transition-state theory on r²SCAN+rVV10 (no better than guessing on published processes) gives the initial uptake of bis(acetylacetonato)dicarbonylruthenium with no inhibitor on TiN(111) with a full O layer on the sites of the next N layer and one third of the O terminated by H, versus amorphous SiO₂ (4.1 OH/nm²) (P_prec = 10 Pa) (remark: this method missed its lab check on sticking probabilities; first steps on ideal surfaces, not a film's selectivity; one patch of a glass that a learned potential made; the slab has a lower form; this approach missed its lab check on selectivity; uptake on SiO2 is rough; uptake on oxidised TiN is rough) a log10 of the uptake rate on oxidised TiN over that on SiO2 (250 °C) of 3.7 and a log10 of the uptake rate on oxidised TiN over that on SiO2 (350 °C) of 1.8.